Computed values

GGA-PBEsol run on Ba2Cu2SSe2 (C2/m), point defect Mg(Cu), 1 in every 8 substituted finished: energy of substitution = -0.6 eV
SevenNet-l3i5 (machine-learned potential) run on Cu2CdGeSe3Te (Cm), point defect S(Te), 1 in every 4 substituted finished: energy of substitution = -0.4 eV
r2SCAN+D3(BJ)-ATM run on wurtzite ZnSe (P63mc), point defect Zr(Zn), 1 in every 24 substituted finished: energy of substitution = 1.0 eV
GGA-PBEsol run on Ta2Sn (I4/mmm), point defect Pb(Ta), 1 in every 18 substituted finished: energy of substitution = 2.4 eV
SevenNet-0+D3(BJ) (machine-learned potential) run on TaNbO5 (C2), point defect H(O) (site 1 of 6), 1 in every 20 substituted finished: energy of substitution = 4.1 eV
HSE run on Y3Ni2AuIn3 (P31m), point defect Sc(Y), 1 in every 9 substituted finished: energy of substitution = 0.3 eV
HSE run on TlMnAlF6 (P312), point defect S(F), 1 in every 18 substituted finished: energy of substitution = 4.8 eV
BLYP run on HfAuIn (Cmcm), point defect Cu(Au), 1 in every 10 substituted (remark: doubtful: it includes the strain energy of another functional's geometry) finished: energy of substitution = 0.9 eV